Simulation summary

## Co₂F₁₀Mn₃ in C2/m
r2SCAN+U results
E_form: -2.7 eV atom⁻¹

## HfMoO₇Te in P3m1, spin polarization neglected
r²SCAN results
E_form: -2.3 eV atom⁻¹